- Cs2SrV4O12 (cesium strontium vanadium oxide) in P4/mmm, tetragonal, under uniaxial strain of +3% in the [001] direction, other dimensions fixed: AM05 theoretical band-gap energy 2.58 eV